DFT results

Within harmonic transition-state theory on rev-vdW-DF2, the dissociation of adsorbed CH<sub>3</sub>CH(CH<sub>3</sub>)CH<sub>3</sub> into adsorbed CH<sub>3</sub>C(CH<sub>3</sub>)CH<sub>3</sub> and H on Ru(10-11) (remark: this method missed its lab check on barriers) is found to have a log10 of the forward rate constant in s⁻¹ at 200 °C of 6.2, a log10 of the forward rate constant in s⁻¹ at 300 °C of 7.2, a log10 of the forward rate constant in s⁻¹ at 400 °C of 8.0, a log10 of the reverse reaction rate per site in s⁻¹ at unit coverages and 300 °C of 6.4 and a common logarithm of the reaction probability per molecule striking the surface from the gas at 300 °C of -3.2.
wurtzite AlN with In on 16.7% of the cation sites, with the dopants confined to every second basal plane (stress-free, Al40In8N48 cell) was studied in r2SCAN+rVV10, where its density equals 4.149 g/cc, its ω<sub>eff</sub>,⊥ of the polar phonons (⊥ c) equals 626 1/cm and its effective polar optical phonon frequency parallel to the c axis equals 593 1/cm.